Simulation summary

DFT-r2SCAN predicts that a Sc(Y) center in rhombohedral YOF (remark: this charge state isn't settled) has a shortest Sc–O bond length, q = +3 of 2.06 Å, a Sc displacement from the ideal lattice site, charge state +3 of 0.50 Å, a shortest Sc–O bond length, q = +2 of 2.05 Å, a Sc displacement from the ideal lattice site, charge state +2 of 0.40 Å, a shortest Sc–O bond length, q = +1 of 2.08 Å and a Sc displacement from the ideal lattice site, charge state +1 of 0.17 Å.